Computed values

According to r²SCAN, a neutral hydrogen interstitial defect (H_i) in AuCa2O2Br (space group R-3m, #166) (24 atoms per supercell) has a maximum host-atom displacement of 0.056 Å.
At the HSE06 level, an aluminum-for-tin substitution (AlSn) in SnMg7 (space group I4/mmm, #139) (sublattice concentration 1/9) shows an electronic density of states near the Fermi level (within about 0.4 eV) of 0.344 states/eV per atom.
According to PBEsol, a neutral carbon vacancy (VC) (next to 1 Al, 3 Nb and 2 Ti) in Nb2AlTiC4 (space group P-1, #2) (32 atoms per supercell) has an electronic density of states near the Fermi level (within about 0.4 eV) of 0.265 states/eV per atom.
At the r²SCAN level, a rhodium-for-tantalum substitution (RhTa) in orthorhombic lanthanum tantalate (12.5% Rh doping) shows a computed E_gap (HOMO-LUMO) of 0.674 eV.
At the PBEsol level, GaAg7Au3 (space group P3, #143) shows an electronic density of states near the Fermi level (within about 0.4 eV) of 0.287 states/eV per atom.
At the r²SCAN level, Hf2ZrVMn2Si4 (space group Cm) shows a compression modulus of 170 GPa.
At the r2SCAN+D3(BJ)-ATM+SOC level, a (100) slab of Ga2Au2Ba (space group I4/mmm, #139) (9.1-Å-thick slab) shows a specific surface energy of 0.96 J m⁻².
At the r²SCAN level, a neutral germanium vacancy (VGe) (site 3 of 5) in SnGe5Si8 (space group R3m, #160) (42 atoms per supercell) shows a maximum host-atom displacement of 2.376 Å.
At the PBEsol level, a (100) slab of CoLaGeN (space group P4/nmm, #129) (9.6-Å-thick slab) shows a work function Φ of 3.26 eV.
At the PBEsol level, Mg4SeTe3 (space group Amm2, #38) shows a hole effective mass m_h* harmonically averaged over directions of 0.435 m₀, a G_VRH of 12.42 GPa, a Hill-averaged Young's modulus of 33.65 GPa, a VRH Poisson's ratio of 0.355, a polycrystalline longitudinal sound velocity of 3.868 km/s and a v_t (polycrystal) of 1.835 km/s.
At the PBEsol level, Ni3Sc2Y (space group P4/mmm, #123) shows a second-order elastic constant C33 of 177.7 GPa, a second-order elastic constant C44 of 40.27 GPa, a VRH Poisson's ratio of 0.324, a polycrystalline longitudinal sound velocity of 5.264 km/s, a v_t (polycrystal) of 2.684 km/s and a Debye temperature derived from elastic moduli of 353.3 K.
According to rMS-RPBEl, Sc4Te3Se (space group Pm-3m, #221) (remark: doubtful: the cell and its end members may not have kept one structure) has an E_mix (ref. ScSe and ScTe, both Fm-3m) of 39.86 meV per atom.